monoclinic La₄Co₄O₁₁ (space group Pm) by r²SCAN => magnetic moment per atom 0.00 μB per atom